At the r2SCAN+rVV10 level, a-Ge0.24As0.3Se0.2S0.26 (remark: a learned potential made the glass) shows an electronic contribution to the dielectric constant of 7.62 and an ε(0) of 10.5.
At the r2SCAN+rVV10 level, a-Sn0.61Ga0.32Zn0.07O1.77 (remark: a learned potential made the glass) shows an electronic contribution to the dielectric constant of 4.13 and an ε(0) of 13.9.
At the r2SCAN+rVV10 level, a-Hf0.45Si0.28Mg0.18Ti0.09O1.82 (remark: a learned potential made the glass) shows an electronic contribution to the dielectric constant of 3.55 and an ε(0) of 13.4.
According to r2SCAN+rVV10, a-Sn0.51In0.49O1.75 (remark: a learned potential made the glass) has an electronic contribution to the dielectric constant of 4.37 and an ε(0) of 15.2.
At the r2SCAN+rVV10 level, a-Si0.62Na0.2Li0.18O1.43 (remark: a learned potential made the glass) shows an electronic contribution to the dielectric constant of 2.26 and an ε(0) of 5.41.
According to r2SCAN+rVV10, a-Zn0.6In0.3W0.1O1.35 (remark: a learned potential made the glass) has an electronic contribution to the dielectric constant of 4.35 and an ε(0) of 15.9.
According to r2SCAN+rVV10, a-Sn0.59Al0.22W0.19O2.08 (remark: a learned potential made the glass) has an electronic contribution to the dielectric constant of 3.94 and an ε(0) of 13.4.
According to r2SCAN+rVV10, amorphous Hf65Ba35 oxide (remark: a learned potential made the glass) has an electronic contribution to the dielectric constant of 3.87 and an ε(0) of 17.7.